First-principles data

baddeleyite (zirconium dioxide), (Nb_{Zr}–C_{O}) defect complex, charge -2, spin 1/2, on the O site with 4 Zr at a mean 2.21 Å, about C1 symmetry, nucleus: Zr with 6 O at 2.08 to 2.30 Å and 1 C at 2.15 Å, 3.3 Å from the atom with the most spin by r2SCAN on HSE06 geometries (remark: hardly checked against measurements for such a metal; the isotropic part lacks core polarization; in a test radical the isotropic part was over 25% off the all-electron value) → Zr-91 spin-dipolar hyperfine constant A_dip (A∥ = A_iso + 2A_dip) 0.46 MHz
w-aluminum nitride, (Zr_{Al}–S_{N}) defect complex, charge +1, spin 1/2, about Cs symmetry, nucleus: Zr with 4 N at 2.04 to 2.42 Å and 1 S at 2.44 Å, part of the defect and with the most spin by r2SCAN on HSE06 geometries (remark: hardly checked against measurements for such a metal; the orbital term is left out, and may be large; the isotropic part lacks core polarization; in a test radical the isotropic part was over 25% off the all-electron value) → Zr-91 spin-dipolar hyperfine constant A_dip (A∥ = A_iso + 2A_dip) 15.5 MHz
ordered Hf0.5Zr0.5O2 (space group Pc, #7), (N_{O}–La_{Zr}) defect complex, polar orthorhombic phase, Hf and Zr in alternate (001) planes, charge +1, spin 1/2, on the O site with 2 Hf and 2 Zr at a mean 2.19 Å, about C1 symmetry, nucleus: Zr with 6 O at 1.97 to 2.25 Å and 1 N at 2.17 Å, 2.17 Å from the atom with the most spin by DD-PBE0 on HSE06 geometries (remark: the isotropic part lacks core polarization) → Zr-91 spin-dipolar hyperfine constant A_dip (A∥ = A_iso + 2A_dip) 0.36 MHz
zircon (ZrSiO4), (P_{Si}–P_{Si}) defect complex, charge +1, spin 1/2, about Cs symmetry, nucleus: Zr with 8 O at 2.18 to 2.37 Å, with the most spin by PBEsol on HSE06 geometries (remark: hardly checked against measurements for such a metal; this charge is never the stable one; the orbital term is left out, and may be large; the isotropic part lacks core polarization) → Zr-91 spin-dipolar hyperfine constant A_dip (A∥ = A_iso + 2A_dip) 19.3 MHz